| Crystal | Space group | System | Functional | Remark | Result |
|---|---|---|---|---|---|
| a Si dangling bond (backed by three O) with added F near the interface of SiO2 on Si(001) under 1.5% biaxial tension | - | 3.6 Å into the amorphous SiO2 from interface 2 | DFT-r2SCAN | one site in one model; the site was built around H, so may be tight; a lower structure may be missing; not checked against measurements | passivation energy E_pass vs. molecular F2 (EF = Ev + Eg/2 of Si, exothermic if negative) -6.19 eV; ΔE_rxn for passivation (HF in, 1/2 H2 out, EF at Si midgap, neg. = exothermic) -3.37 eV |
| second TS in the OH⁻ cleavage of the Si-C bond of Si(CH3)(OH)2-CH3 in water (cluster model of low-k organosilicate) | - | 3 further explicit waters, etchant at 1 mol/L, associative path; at this point: Si-C breaks and H transfer | B3LYP-D4/C-PCM | - | length of the Si–C bond to the leaving group 2.693 Å; magnitude of the imaginary frequency ν‡ 350 1/cm |
| β-silicon nitride | - | O-Hf pair (O_i–Hf_Si), net spin 1 μB at charge -1 and 0 μB at charge -2, in a metastable form at charge -1 | DFT-r2SCAN | one charge is never the lowest (negative U); from an extrapolated curve; such barriers missed their lab check, and real ones can be far lower | nonradiative electron capture barrier in the Marcus approximation, charge state -1 before capture 2.43 eV; classical activation energy for hole capture at charge -2, from the CC diagram 0.10 eV; Marcus barrier height for hole trapping at the defect with charge -2 0.07 eV |
| gas-phase silylation Ni(EtCp)2 + SiH4 → Ni(EtCp)(SiH3) + EtCpH | - | EtCpH: 1-ethylcyclopentadiene | transition-state theory with Eckart tunneling on PBE0-D3(BJ)//ωB97X-D3(BJ) | not checked against measurements | log₁₀ of the second-order rate constant (cm³ molecule⁻¹ s⁻¹) in the infinite-pressure limit at 100 °C -32.9; log₁₀ of the second-order rate constant (cm³ molecule⁻¹ s⁻¹) in the infinite-pressure limit at 200 °C -28.8; log₁₀ of the second-order rate constant (cm³ molecule⁻¹ s⁻¹) in the infinite-pressure limit at 300 °C -26.1; log₁₀ of the second-order rate constant (cm³ molecule⁻¹ s⁻¹) in the infinite-pressure limit at 400 °C -24.1 |
| ordered Hf0.5Zr0.5O2 | Pc | vacancy-W pair (V_O–W_Hf), an ordered alloy, in its lowest form at each charge | DD-r2SCAN | the spin is unsure; its two charges lie on unlike sites or axes; not checked against measurements | transition level ε(+3/+2) measured from the VBM 3.58 eV; pressure coefficient of the energy separation from the VBM up to the (+3/+2) level -20 meV/GPa; pressure coefficient of EC − ε(+3/+2) 34 meV/GPa |
| amorphous oxide of In and Ga in the atomic ratio 1:2 | - | Ga atom (bonded to 4 O at 1.82 to 1.88 Å) (the lower in coupling of 2 such), defect-free, quenched sample 8 | DFT-r2SCAN | such values missed their lab check; a learned potential made the glass | nuclear quadrupole coupling constant C_Q of ⁷¹Ga 12.5 MHz; electric field gradient asymmetry parameter 0.40 |
| C6H6 on the (100) surface of iridium | - | - | rev-vdW-DF2 | this method missed its lab check | adsorption energy, with more negative values meaning stronger binding -3.11 eV; energy of formation from CH4(g) and H2(g) 3.25 eV |
| Sc solute at the bcc Mo Σ17(530)[001] STGB | - | substituting for Mo, 1.15 solute atoms per nm² | DFT-r2SCAN | - | nearest-neighbour Sc–Mo spacing (minimum) 2.74 Å; Q_Bader of solute Sc 1.43 e; expansion normal to the boundary relative to the clean boundary 0.04 Å |
| layer of (100)-oriented o-Hf0.5Zr0.5O2 with an amorphous Al2O3 underlayer | - | Zr atom (bonded to 6 O at 2.06 to 2.22 Å; 2.2 Å from the defect's centre; 1.4 Å into the orthorhombic Hf0.5Zr0.5O2 from the interface) at an O vacancy (charge 0; at the interface) in a stack | DFT-HSE06 | one small model of the interface; the alloy is an ordered stand-in | q_Zr (IAO, ground state) 1.42 e |
| Sc diffusion along the coincidence interface between Rh (111) and the O-terminated (0001) face of α-quartz SiO2 | - | matched at 13:4 surface cells, rotated by 13.9°, SiO2 strained by -1.5% and -1.5% | DFT-PBEsol | the same calculation in r2SCAN missed its lab check; an idealized interface; metastable, as the host can rebuild around the defect | excess energy of Sc on a substitutional site over the most favorable Sc configuration there 0.10 eV; energy of the Sc_Rh–v_Rh pair above the most favourable Sc configuration there 0.51 eV; relative stability of the Sc interstitial/interstitialcy (energy above the lowest-energy Sc state there) 0.00 eV |
| isolated Ag atom on F–Si(111) with one F bonded to every outermost Si atom | - | - | transition-state theory on rev-vdW-DF2 with r2SCAN+rVV10's prefactor | the same calculation in r2SCAN+rVV10 missed its lab check on barriers; an idealized termination | single-path hopping rate in the most favourable direction at 25 °C 2.9e+10 s⁻¹; single-path hopping rate in the most favourable direction at 100 °C 6.3e+10 s⁻¹ |
| germanium substituting for hafnium near the interface of amorphous HfO2 on amorphous SiO2 | - | 0.1 Å into the amorphous HfO2 from interface 2, at a site bonded to 7 O, Fermi level at the VBM of amorphous HfO2, against Ge and hcp Hf | HISS | one site in one model; a hybrid's energy for a metal is a doubtful reference; not checked against measurements | formation energy, charge state 0 6.85 eV; formation energy, charge state -1 11.15 eV |
| β-gallium oxide | C2/m | Zn-Sn pair (Zn_Ga–Sn_Ga), charge 0, on the Ga site with 6 O at 1.94 to 2.07 Å, atom: O with 1 Ga at 1.83 Å, 1 Sn at 1.99 Å and 1 Zn at 2.06 Å, 2.0 Å from the defect | r2SCAN ΔSCF | such values missed their lab check | O 1s core-level shift relative to the same site in the perfect crystal -0.04 eV; O 1s binding energy minus its site-averaged value in the defect-free lattice -0.26 eV; O 1s initial-state CLS vs. the equivalent site in defect-free bulk 0.03 eV; final-state contribution to the O 1s core-level shift relative to the same site in the perfect crystal -0.07 eV |
| wurtzite AlN | P63mc | B on Al's site next to a vacancy of Al, charge -1, spin 1, about C1 symmetry, nucleus: Al with 4 N at 1.88 to 1.94 Å, 1.94 Å from the atom with the most spin | PBEsol on HSE06 geometries | - | aluminum-27 nuclear quadrupole coupling eQV_zz/h 4.65 MHz; ∫(ρ↑ − ρ↓) dV over the atom's Voronoi cell 0.001 electrons |
| gas-phase protolysis Hf(N(CH3)2)4 + (CH3)2NNH2 → Hf(CH3N(CH3)NH)(N(CH3)2)3 + HN(CH3)2 | - | - | transition-state theory with Eckart tunneling on r2SCAN-D4//ωB97X-D3(BJ) | the same calculation in ωB97M-V missed its lab check on rates; overstated, as the saddle lies below the reactants | log₁₀ of the second-order rate constant (cm³ molecule⁻¹ s⁻¹) in the infinite-pressure limit at 100 °C -13.7; log₁₀ of the second-order rate constant (cm³ molecule⁻¹ s⁻¹) in the infinite-pressure limit at 200 °C -14.3; log₁₀ of the second-order rate constant (cm³ molecule⁻¹ s⁻¹) in the infinite-pressure limit at 300 °C -14.6; log₁₀ of the second-order rate constant (cm³ molecule⁻¹ s⁻¹) in the infinite-pressure limit at 400 °C -14.8 |
| amorphous SiO2 with a surface OH density of 4.1 nm⁻² | - | band of the rock of CH3 bonded to C (mixed with the rock of CH2 bonded to C and O; the 3rd highest in wavenumber of 3 such; one mode per cell) at the reacting site after the step O-H* + SiMe3(OEt) → O-SiMe2(OEt)* + CH4, 1.5 nm² cell | rev-vdW-DF2 | such values missed their lab check in r2SCAN+rVV10; one small patch, and a learned potential made the glass; the product may have lower forms | harmonic frequency 779 1/cm |
| rutile GeO2 | P42/mnm | Sb on Ge's site next to Si on Ge's site, charge +1, C2v symmetry, atom: the defect's Si, with 6 O as neighbours | DFT-r2SCAN | - | Einstein frequency along the stiffest axis (all other atoms fixed) 594 1/cm; Einstein wavenumber along the intermediate principal axis (all other atoms fixed) 496 1/cm; Einstein wavenumber along the softest principal axis (all other atoms fixed) 389 1/cm |
| cubic ordered In0.25Al0.75P | P-43m | F replacing P (F_P), an ordered alloy, in the growth that favours it most, with chemical potentials relative to the elements of -4.92 eV for F and -0.76 eV for P | r2SCAN with HSE06 band edges | not checked against measurements | energy of formation for net charge +2 with the electron chemical potential at the VBM 0.86 eV; energy of formation for net charge +1 with the electron chemical potential at the VBM 1.88 eV; energy of formation for net charge 0 with the electron chemical potential at the VBM 2.65 eV; E_form (EF at midgap) 2.65 eV |
| BeTe | F-43m | cleavage on the (100) plane, cut between atomic planes 1.42 Å apart, with Be outermost on one side and Te on the other | DFT-r2SCAN | may depend on the slab's thickness | unrelaxed W_sep at large separation 3.647 J/m2 |
| OH adlayer on the Al-terminated Ni2Al3(10-11) surface | - | 1.21 nm² cell | RPBE//rev-vdW-DF2 | not checked against measurements | integral formation energy per adsorbate at 0.8 nm⁻², H2O(g)/H2(g) references -1.53 eV; integral formation energy per adsorbate at 4.1 nm⁻², H2O(g)/H2(g) references -1.34 eV; integral formation energy per adsorbate at 5.8 nm⁻², H2O(g)/H2(g) references -1.30 eV; integral formation energy per adsorbate at 9.9 nm⁻², H2O(g)/H2(g) references -1.23 eV |
| amorphous oxide of In and Zn in the atomic ratio 2:1 | - | O atom (bonded to 3 In at 2.11 to 2.20 Å), defect-free, quenched sample 4 | HSE06 on r2SCAN geometries | such values missed their lab check; a learned potential made the glass | ¹⁷O NMR quadrupolar coupling parameter C_Q -1.88 MHz |
| a-In–Ga–Zn–O with cation ratio In:Ga:Zn = 1:1:4 | - | hydroxyl's O at interstitial H (charge +1) | r2SCAN with half a core hole | such values missed their lab check; a learned potential made the glass; most sites include a lasting rearrangement of the glass | photon energy at which the O K-edge absorption cross-section rises to 0.25 Mb (mean of the 5 sites where the absorber is bonded to 3 Zn, 1 eV broadening, calibrated on the experimental ZnO peak) 533.73 eV; O K-edge XAS centroid (528–548 eV, 1 eV broadening, calibrated to the measured ZnO peak, averaged over 23 sites) 540.19 eV; min E_centroid across 23 sites for O K-edge XAS (528–548 eV, 1 eV broadening, calibrated on the measured ZnO peak) 539.80 eV; normalized first moment of the O K-edge XAS over 528–548 eV (1 eV broadening, energy axis aligned to the experimental ZnO peak, highest of 23 sites) 540.62 eV; 1σ of the O K-edge XANES centroid (N = 23 sites) 0.24 eV; centre of gravity of the oxygen K-edge absorption spectrum in the range 528–548 eV (broadened by 1 eV, calibrated to the experimental ZnO peak), mean for the 4 sites with 1 Ga and 2 Zn nearest neighbours 540.35 eV |
| interstitial C near the interface of Al2O3 on 4H-SiC(0001) | - | 0.7 Å into the amorphous Al2O3 from interface 1, the Si face, (0001), of 4H-SiC against Al2O3, bonded to 1 C + 3 Si at charge +2, bonded to 4 Si at charge -2 | DFT-HSE06 | one site in one model; the defect moves or rebonds away from this site | total spin magnetic moment (q = -2) 0.00 Bohr magnetons; length of the shortest bond formed by the C atom, with Si, charge state -2 1.874 Å; IAO charge on the carbon atom (q = -2) -1.09 e |
| tetragonal zirconium silicate (ZrSiO4) | I41/amd | Si vacancy (V_Si), net spin 1 μB at charge -1 and 0 μB at charge -2, in a metastable form at charge -2 | DFT-HSE06 | one charge is never the lowest (negative U); such values missed their lab check | Franck–Condon relaxation energy in charge state -1 after a vertical transition from charge state -2 2.17 eV; Franck–Condon relaxation energy in charge state -2 after a vertical transition from charge state -1 1.73 eV |